Calculated properties

Crystal	Symmetry	System	measured	Functional	Remark	Formation energy [eV atom⁻¹]
AlB2-type chromium diboride	P6/mmm	-	formation enthalpy -130 kJ/mol (298 K)	HSE06	doubtful: it includes the strain energy of another functional's geometry	-0.2
dipotassium peroxide	Cmce	-	formation enthalpy -494.1 kJ/mol for K2O2 (298.15 K)	SevenNet-0 (machine-learned potential)	-	-1.1
RbO	Cmce	-	Rb2O2 (Immm): formation enthalpy -472 kJ/mol (298 K)	rSCAN	doubtful: it includes the strain energy of another functional's geometry	-1.1
SrCaO2	R-3m	2 + 2 superlattice	-	PBEsol	-	-2.9
VPt	P4/mmm	-	-	RPA@PBEsol	doubtful: it includes the strain energy of another functional's geometry	-0.6
CoSeS	Pmn2_1	-	-	PBEsol	-	-0.4
Nb3Rh	Pm-3n	-	-	HSE06	-	-0.4
Ag6InSn	Cmmm	1 + 1 superlattice	-	mBEEF	doubtful: it includes the strain energy of another functional's geometry	0.0
Pt2Cu3Ag3	R-3m	1 + 1 superlattice	-	PBEsol	-	0.0
Nb3Ti2Mo2	R-3m	-	-	LDA	doubtful: it includes the strain energy of another functional's geometry	-0.1
MnOF2	P4/mmm	-	-	RPA@r2SCAN	-	-1.9
Pb2CdSnSe4	P2/m	-	-	LDA	doubtful: it includes the strain energy of another functional's geometry	-0.4
Ti6SnPb	Pm-3	1 + 1 superlattice	-	MACE-MPA-0 (machine-learned potential)	-	-0.2
GaBiSe	C2/m	-	-	MS0	doubtful: it includes the strain energy of another functional's geometry	-0.3
TiNi2Ge2	I4/mmm	-	-	r2SCAN	-	-0.4
ZrTiPt2Si4	C2/m	2 + 2 superlattice	-	PBEsol	-	-0.8
TiCrMo2C2N2	P3m1	1 + 1 superlattice	-	PBEsol	-	-0.5
Sr4CdInSi2	Pmm2	1 + 1 superlattice	-	PBEsol	-	-0.4
LiNbO3-type ZnSnO3	R3c	-	-	RPA@r2SCAN	-	-1.8
V5Cr	Cmmm	-	-	optB86b-vdW	doubtful: it includes the strain energy of another functional's geometry	0.0
Zn2SnGeAs4	I-4	1 + 1 superlattice	-	PBEsol	doubtful: a label or description may not fit the structure that was computed	-0.1
TaNbWAl	P4mm	1 + 1 superlattice	-	PBEsol	-	-0.1
FePdNi4	P-3m1	1 + 1 superlattice	-	MACE-MPA-0 (machine-learned potential)	-	0.1
W2B3	Cmcm	-	-	PBEsol	-	-0.3